Computed values

According to r²SCAN, TiCo2Pt (P4/mmm, tetragonal) has an average volume of titanium atoms by Bader partitioning of 8.8 Å³, an average volume of cobalt atoms by Bader partitioning of 11.9 Å³ and an average volume of platinum atoms by Bader partitioning of 18.9 Å³. At the r2SCAN+rVV10 level, Tl4BiSc3Te8 (R-3m, rhombohedral) shows an average volume of thallium atoms by Bader partitioning of 31.4 Å³, an average volume of bismuth atoms by Bader partitioning of 25.4 Å³, an average volume of scandium atoms by Bader partitioning of 12.2 Å³ and an average volume of tellurium atoms by Bader partitioning of 40.8 Å³. At the r2SCAN+rVV10 level, NaMg2(SO3)2(OH)·H2O (P-1, triclinic) shows an average volume of sodium atoms by Bader partitioning of 9.0 Å³, an average volume of magnesium atoms by Bader partitioning of 4.7 Å³, an average volume of hydrogen atoms by Bader partitioning of 1.8 Å³, an average volume of sulfur atoms by Bader partitioning of 13.8 Å³ and an average volume of oxygen atoms by Bader partitioning of 15.2 Å³. According to r²SCAN, Y5NiGa2 (Pbam) has an average volume of yttrium atoms by Bader partitioning of 18.8 Å³, an average volume of nickel atoms by Bader partitioning of 33.2 Å³ and an average volume of gallium atoms by Bader partitioning of 35.9 Å³.